Simulation summary

tetragonal In2Zn (No. 140) by PET-OMat-S (machine-learned potential) → ΔE_f 0.02 eV atom⁻¹
Ba2HfZrO6 (P4/mmm), -2.4% biaxial strain in the (001) plane, other dimensions held by GGA-PBEsol → calculated E_g 3.39 eV